{"compound": "La2Ir3CuP4", "space_group": "P-4m2", "system": "neutral B interstitial, 30-atom cell", "method": "HISS", "DOS near EF (about ±0.4 eV) [states/eV per atom]": 0.246}
{"compound": "Hf5ZrC6", "space_group": "P-3m1", "method": "DFT-HSE06", "DOS near EF (about ±0.4 eV) [states/eV per atom]": 0.101}
{"compound": "RuNiCu", "space_group": "P3m1", "system": "Ir substituting for Ru, 1 in 9", "method": "r2SCAN+SOC", "DOS near EF (about ±0.4 eV) [states/eV per atom]": 1.125}
{"compound": "WVS3Te", "space_group": "P3m1", "system": "neutral S antisite on the Te site (S(Te)) (next to 3 W), calculated in a cell of 36 atoms", "method": "SCAN+rVV10", "DOS near EF (about ±0.4 eV) [states/eV per atom]": 0.212, "spin polarization near EF [%]": -4.99, "total spin moment per cell [Bohr magnetons]": 6.129, "highest spin magnetic moment among all atomic sites [Bohr magnetons]": 1.192}
{"compound": "Hf3Ti5Si8", "space_group": "Pm", "system": "neutral Ti-on-Hf antisite (site 1 of 3), 32-atom cell", "method": "BEEF-vdW", "DOS near EF (about ±0.4 eV) [states/eV per atom]": 0.397}
{"compound": "Sr2MgGa2As4", "space_group": "C2/m", "method": "DFT-r2SCAN", "DOS near EF (about ±0.4 eV) [states/eV per atom]": 0.115}
{"compound": "Y2HfN3", "space_group": "P-3m1", "system": "Ta substituting for Hf (Ta(Hf)), 1 of 4 replaced", "method": "vdW-DF-cx", "DOS near EF (about ±0.4 eV) [states/eV per atom]": 0.224}
{"compound": "Sr2Zn3InAl4", "space_group": "C222", "method": "BEEF-vdW", "DOS near EF (about ±0.4 eV) [states/eV per atom]": 0.330}
{"compound": "Sn4Bi2P", "space_group": "R-3m", "method": "DFT (LDA)", "DOS near EF (about ±0.4 eV) [states/eV per atom]": 0.437}
{"compound": "Hf5S2Se6Te2", "space_group": "P3m1", "system": "As substituting for Te (As(Te)) (site 1 of 2), 1 of 6 replaced", "method": "rVV10", "DOS near EF (about ±0.4 eV) [states/eV per atom]": 0.180}
{"compound": "Ge15C", "space_group": "P1", "system": "neutral vacancy on the Ge sublattice (V(Ge)) (site 2 of 15), calculated in a cell of 32 atoms", "method": "DFT-r2SCAN", "DOS near EF (about ±0.4 eV) [states/eV per atom]": 0.175}
{"compound": "Hf6Zr2N", "space_group": "Fm-3m", "method": "MS1", "DOS near EF (about ±0.4 eV) [states/eV per atom]": 1.014}
{"compound": "TiAg2Al9", "space_group": "P4/mmm", "method": "OFR2", "DOS near EF (about ±0.4 eV) [states/eV per atom]": 0.414}
{"compound": "Mn2Pt2Ni7", "space_group": "C2/m", "method": "DFT-r2SCAN", "DOS near EF (about ±0.4 eV) [states/eV per atom]": 0.777, "spin polarization near EF [%]": -57.46, "highest spin magnetic moment among all atomic sites [Bohr magnetons]": 3.732}
{"compound": "HfTaNbC3", "space_group": "P3m1", "method": "HSEsol", "DOS near EF (about ±0.4 eV) [states/eV per atom]": 0.325}
{"compound": "V2Ru3", "space_group": "I4/mmm", "system": "Mn substituting for vanadium (Mn(V)), 1 of 10 replaced", "method": "DFT-HSE06", "DOS near EF (about ±0.4 eV) [states/eV per atom]": 0.383, "spin polarization near EF [%]": 15.88, "total spin moment per cell [Bohr magnetons]": 5.074, "highest spin magnetic moment among all atomic sites [Bohr magnetons]": 4.061}
{"compound": "MgY2ScC", "space_group": "P4/mmm", "method": "HISS", "DOS near EF (about ±0.4 eV) [states/eV per atom]": 0.577}
{"compound": "CsCl-type CoSi", "space_group": "Pm-3m", "system": "Ta substituting for Co, 1 in 16", "method": "DFT-HSE06", "DOS near EF (about ±0.4 eV) [states/eV per atom]": 0.162, "spin polarization near EF [%]": 27.52, "total spin moment per cell [Bohr magnetons]": 12.6, "highest spin magnetic moment among all atomic sites [Bohr magnetons]": 1.126}
{"compound": "HfCoSi", "space_group": "Pnma", "method": "DFT (LDA)", "DOS near EF (about ±0.4 eV) [states/eV per atom]": 0.685}
{"compound": "Fe2CoGa", "space_group": "P4/mmm", "method": "DFT-PBEsol", "DOS near EF (about ±0.4 eV) [states/eV per atom]": 0.819, "spin polarization near EF [%]": -58.01, "highest spin magnetic moment among all atomic sites [Bohr magnetons]": 2.456}
{"compound": "Pt2Ni2Cu2Al9", "space_group": "P3m1", "system": "neutral vacancy on the Pt sublattice (V(Pt)) (site 1 of 2), calculated in a cell of 45 atoms", "method": "DFT-PBEsol", "DOS near EF (about ±0.4 eV) [states/eV per atom]": 0.226}
{"compound": "BaTaIr", "space_group": "P4/nmm", "method": "vdW-DF-cx", "DOS near EF (about ±0.4 eV) [states/eV per atom]": 0.896}
{"compound": "Mg4Pd2GaAl", "space_group": "P-6m2", "system": "Pt substituting for Pd (next to 3 Al and 8 Mg), 1 in 8", "method": "DFT-PBEsol", "remark": "doubtful", "DOS near EF (about ±0.4 eV) [states/eV per atom]": 0.276}
{"compound": "L12 TiNi3", "space_group": "Pm-3m", "method": "DFT-r2SCAN", "remark": "doubtful: the average over energy may be far from the value at the Fermi level itself, and can even change the other way", "DOS near EF (about ±0.4 eV) [states/eV per atom]": 0.721}
{"compound": "Pt2PdAl", "space_group": "P4/mbm", "method": "DFT-r2SCAN", "DOS near EF (about ±0.4 eV) [states/eV per atom]": 0.572}
{"compound": "BaAgAlH6", "space_group": "F-43m", "method": "DFT-PBEsol", "DOS near EF (about ±0.4 eV) [states/eV per atom]": 0.069}
{"compound": "PtAgF6", "space_group": "R-3", "system": "O substituting for F, 1 in 24", "method": "DFT-HSE06", "DOS near EF (about ±0.4 eV) [states/eV per atom]": 0.325}
{"compound": "CaPdIn5", "space_group": "P4/mmm", "system": "neutral interstitial N (N(i)), calculated in a cell of 28 atoms", "method": "DFT-r2SCAN", "DOS near EF (about ±0.4 eV) [states/eV per atom]": 0.350}
{"compound": "full-Heusler HfNi2Sn", "method": "WC", "DOS near EF (about ±0.4 eV) [states/eV per atom]": 0.528}
{"compound": "WPt6In", "space_group": "P4/mmm", "system": "neutral Pt antisite on the W site (Pt(W)), calculated in a cell of 32 atoms", "method": "SG4", "DOS near EF (about ±0.4 eV) [states/eV per atom]": 0.623}
{"compound": "CaZr3N4", "space_group": "P6_3/mmc", "method": "DFT (LDA)", "DOS near EF (about ±0.4 eV) [states/eV per atom]": 0.257}
{"compound": "Mn2Ge", "space_group": "P6_3/mmc", "system": "Pt substituting for Mn (Pt(Mn)) (11-fold site), 1 of 24 replaced", "method": "DFT-r2SCAN", "DOS near EF (about ±0.4 eV) [states/eV per atom]": 0.538, "spin polarization near EF [%]": -27.88, "total spin moment per cell [Bohr magnetons]": 76.36, "highest spin magnetic moment among all atomic sites [Bohr magnetons]": 3.659}